DFT results

Cd$_{2}$MgO$_{6}$Zn$_{3}$, thin film exposing the (10$\bar{1}$0) face, about 10 Å thick ({11-20} on the underlying hexagonal axes) by HSE06@PBE -> calculated energy gap 2.61 eV
AlB$_{3}$P$_{4}$, two-dimensional (2D) nanosheet by GGA-PBEsol -> mean nearest-neighbour distance 1.915 angstrom, height difference Δz between the highest and lowest atoms 0.000 angstrom, lattice constant a 6.789 angstrom, average distance d$_{avg}$ from B to the 3 nearest atoms 1.898 angstrom, average distance d$_{avg}$ from Al to the 3 nearest atoms 2.160 angstrom
AlGaO$_{3}$ (space group R3c), (11$\bar{2}$0)-oriented surface, 4.9 Å film by GGA-PBEsol -> electron affinity 4.80 eV
Sb$_{2}$SnTe$_{4}$ (space group R$\bar{3}$m), neutral Sn$_{\mathrm{i}}$, 28-atom cell by rev-vdW-DF2 -> maximum host-atom displacement 0.299 angstrom
AgCuTi$_{2}$ (space group P4mm), (110)-oriented surface, 8.9 Å film by GGA-PBE (remark: doubtful: it includes the strain energy of another functional's geometry) -> E$_{surf}$ 1.67 J/m2
BaEu$_{3}$O$_{4}$ (space group Pm$\bar{3}$m) by GGA-PBE -> transverse sound velocity v$_{t}$ of the polycrystalline aggregate 2.605 km/s, Debye temperature from elastic constants 330.3 K
beta-Si3N4 (space group P63/m), (0001) surface, 7.3 Å film by PBEsol+D3(BJ) -> electron affinity 3.94 eV [measured: Si3N4 (amorphous): electron affinity = 2.1 eV]
CSiSn$_{2}$ (space group R3m), neutral V$_{\mathrm{Si}}$, 28-atom cell by DFT-LDA -> density of states N(E) averaged over approximately E$_{F}$ ± 0.4 eV 0.172 states/eV per atom
O$_{4}$SiTi (space group Cmmm), (100)-oriented surface, 12.6 Å film by r2SCAN meta-GGA -> ionization energy 7.90 eV
CNTi$_{2}$ (space group P4/mmm), neutral V$_{\mathrm{N}}$, 32-atom cell by GGA-PBEsol -> density of states N(E) averaged over approximately E$_{F}$ ± 0.4 eV 0.297 states/eV per atom
ordered Na$_{0.5}$Li$_{0.5}$AlS$_{2}$ (space group P3m1), (11$\bar{2}$0)-oriented surface, 9.6 Å film by GGA-PBEsol -> electron affinity 3.54 eV
AlN$_{3}$Sc$_{2}$ (space group Cmc2$_{1}$) by PET-OMat-S (machine-learned potential) -> VRH shear modulus G 69.05 GPa, modulus of elasticity (Hill average) 180.2 GPa